{"formula": "thermal ALD recipe for Rh on Rh(111) (Rh(Me-amd)(CO)2 pulse, purge, O2 pulse, purge)", "case": "doses: 10 Pa for 2 s then 100 Pa for 10 s, with 5 s purges, Me-amd: N,N'-dimethylacetamidinate", "xc": "a mean-field microkinetic model on RPBE//rev-vdW-DF2 (worse than guessing on published processes)", "remark": "this model missed its lab check; the model has no sink for the precursor's carbon, so any that stays limits growth; self-limited growth; growth that counts as self-limited may still rise with the dose", "net Rh atom uptake per ALD cycle at 300 °C [atoms/nm²]": 15}
{"formula": "thermal ALD of RhSi on Si-terminated MnP-type RhSi(011) (axes b < a < c) from RhCp(CO)2, then SiH2Cl2", "case": "doses: 10 Pa for 2 s then 100 Pa for 10 s, with 5 s purges", "xc": "a mean-field microkinetic model on r²SCAN+rVV10//rev-vdW-DF2 (worse than guessing on published processes)", "remark": "this model missed its lab check; the model has no sink for the precursor's carbon, so any that stays limits growth; some by-products' volatility is assumed; no growth of RhSi, with solid SiC favoured; that may be false, as this functional puts deposition too far uphill", "net Rh atom uptake per ALD cycle at 100 °C [atoms/nm²]": 0.00, "net Si atom uptake per ALD cycle at 100 °C [atoms/nm²]": 0.00}